{"formula": "insertion channel of the gas-phase SiHCl + NiCl2 reaction leading to Ni(SiHCl2)Cl", "xc": "ωB97X-D3(BJ)", "remark": "an atom bridges the metal and another atom in the product", "Hirshfeld charge on Ni in the product [e]": 0.04, "Hirshfeld charge on Si in the product [e]": 0.33}
{"formula": "4H-SiC(0001):OH, with a 1:1 ratio of OH to top-layer Si atoms", "case": "ordered monolayer of the silanetriol C4H12O3Si (O-H* + R-Si(OH)3 → O-Si(OH)2R* + H2O, R = butyl), areal density 4.07 nm⁻², 1-molecule supercell", "xc": "rev-vdW-DF2", "remark": "on the hexagonally stacked one of this polytype's two terraces; the silanes aren't cross-linked", "gauche defect count of the molecular tails [per cell]": 0, "mean number of surface anchoring bonds [per molecule]": 1, "adsorbate–surface Si–O bond length [Å]": 1.66}
{"formula": "bare Ti(0001)", "case": "reaction SiH4 → SiH3* + H* (dissociative adsorption), 1.19 nm² cell", "xc": "r2SCAN+rVV10", "remark": "not checked against measurements; r2SCAN+rVV10's magnetism here may be an artefact", "reaction energy for the lowest-energy site found, from separated reactants to product [eV]": -2.82}
{"formula": "MgO", "sg": "Fm-3m", "case": "Li on Mg's site next to a vacancy of Mg, charge -1, spin 1, about C2v symmetry, nucleus: Mg with 6 O at 2.03 to 2.15 Å, 2.1 Å from the atom with the most spin, mean of 2 alike", "xc": "PBEsol on HSE06 geometries", "remark": "the isotropic part lacks core polarization", "A_iso(²⁵Mg) [MHz]": 1.19, "anisotropic ²⁵Mg hyperfine coupling constant b (A∥ = a + 2b) [MHz]": -0.11}
{"formula": "amorphous 1:4:1 indium-gallium-zinc oxide", "case": "O atom (bonded to 3 Ga; 2.80 Å from the defect) at an O vacancy holding one H (charge +1; as H on metal; the missing O was bonded to 3 Ga; nearest metals Ga at 1.8 Å, Ga at 2.0 Å, Ga at 2.5 Å, Ga at 3.4 Å and In at 3.6 Å)", "xc": "HSE06 on r2SCAN geometries", "remark": "such values missed their lab check; a learned potential made the glass", "¹⁷O NMR quadrupolar coupling parameter C_Q [MHz]": 5.39}
{"formula": "amorphous indium zinc oxide with an atomic In:Zn ratio of 2:1", "case": "In atom (bonded to 6 O at 2.12 to 2.53 Å), quenched structure 6, no defects", "xc": "r2SCAN with semicore states", "remark": "such values missed their lab check, which had only other elements; a learned potential made the glass", "nuclear quadrupole interaction constant C_Q(¹¹⁵In) [MHz]": 233}
{"formula": "β-Si3N4(10-10) with 4.5 NH2 and 4.5 NH per nm²", "case": "etch step (*N)2SiF2 + HCl(g) → (*N)SiClF2 + *NH (HCl breaking the Si-N back bond; once the site has reacted with 1 HF), 1.32 nm² cell", "xc": "r2SCAN+rVV10", "remark": "the saddle covers only a later part of the step; so low a frequency is only rough", "TS imaginary frequency (lower bound) [cm-1]": 61}
{"formula": "bromellite (beryllium oxide)", "case": "Rh incorporated on the Be sublattice (RhBe)", "xc": "r²SCAN", "nearest-neighbour distance dNN of Rh (neighbour: O), charge -3 [Å]": 2.03, "Rh off-site displacement, q = -3 [Å]": 0.36}